r²SCAN+D3(BJ) run on gray arsenic, 2D slab, 3 layers finished: energy of cleavage = 0.51 J/m^2
DFT (LDA) run on ordered MoS₀.₅Se₁.₅ (P3m1), Se_Mo× defect (next to 3 S and 3 Se), 24-atom cell, from the pure elements (remark: doubtful: it includes the strain energy of another functional's geometry) finished: defect formation energy = 5.34 eV
MACE-MPA-0 (machine-learned potential) run on IrNiSi₂ (Pmn2₁) finished: modulus of rigidity (Hill average) = 86.69 GPa, Young's modulus E in the Hill approximation = 225.9 GPa, Poisson's ratio from the Hill-averaged bulk and shear moduli = 0.303, longitudinal sound velocity vl (polycrystalline) = 5.688 km/s, transverse elastic wave velocity in the polycrystal = 3.024 km/s, θD from the mean sound velocity = 423.0 K
PET-MAD-S 1.6 (machine-learned potential) run on Ga4AsN3 (P-43m) finished: bulk modulus = 138 GPa
PBE+U run on LiFeF4 (Cmmm) (remark: not the ground state) finished: magnetization M = 0.83 μB per atom
PET-OMAD-S (machine-learned potential) run on ordered NbAs₀.₅P₀.₅ (Pc) finished: E_form = -0.90 eV/atom
LAK run on TlInP2S7 (C2) (remark: doubtful: it includes the strain energy of another functional's geometry) finished: E_form = -0.56 eV/atom
HSE06@PBE run on Si₃H (P-3m1), 2D slab, 2 layers finished: calculated direct band gap = 2.082 eV